First-principles data

- LaAuS$_{2}$ (Pc): DFT-PBEsol computed E$_{g}$ 1.56 eV
- Sc$_{2}$Cu$_{9}$Ga (P4/mmm): DFT-r2SCAN density ρ 7.515 g cm⁻³, mean NN distance 2.599 Å, lattice parameter a 3.924 Å, c-axis length 10.50 Å, ⟨d$_{NN}$⟩ (Cu site, 12-fold coordination) 2.678 Å
- Ca3Au2Zn2Sb4 (P-3m1): MACE-MPA-0 (machine-learned potential) formation energy from the elements -0.65 eV/atom
- CsCrTe$_{2}$ (R3m), at 1 GPa: DFT-PBEsol atomic volume 30.3 Å³/atom
- VCo3 (I4/mmm): PBEsol+DMFT computed E$_{g}$ 0.00 eV
- Ru4IrPdGe2 (P-4m2): mBEEF electronic density of states near the Fermi level (within about 0.2 eV) 0.502 states/eV per atom
- Cd7Al3 (C2/m): PET-MAD-S 1.6 (machine-learned potential) formation energy from the elements 0.12 eV/atom
- AgAlGeSe$_{4}$ (I-4): DFT-PBEsol low-frequency dielectric constant 11.2
- Rh7Ag (Fm-3m), -2.4% biaxial strain in the (001) plane: optB86b-vdW electronic density of states near the Fermi level (within about 0.2 eV) 1.545 states/eV per atom
- TiPtGe (P4/nmm), +2.25% biaxial strain in the (001) plane: rMS-RPBEl atomic volume 18.8 Å³/atom
- Sn$_{4}$PbSe$_{5}$ (I4/m): PET-OMat-S (machine-learned potential) formation energy from the elements -0.46 eV/atom
- Sr8AgN4 (R-3m): optPBE-vdW electronic density of states near the Fermi level (within about 0.4 eV) 0.274 states/eV per atom
- B$_{7}$N$_{4}$P$_{3}$ (I-4m2), +2% [100] uniaxial strain: PET-MAD-S 1.6 (machine-learned potential) atomic volume 8.2 Å³/atom
- BaLaNiSbO$_{6}$ (Cm), at 4 GPa: DFT-PBEsol (remark: doubtful) harmonic mean of the directional hole effective masses 1.513 m_e
- AuHg$_{4}$ (I4/m): BEEF-vdW atomic volume 28.9 Å³/atom
- LaNi$_{12}$B$_{6}$ (R-3m): DFT-HSE06 computed E$_{g}$ 0.00 eV [expt.: LaNi12B6 (phase not stated): band gap = 0 eV (a metal, no gap)]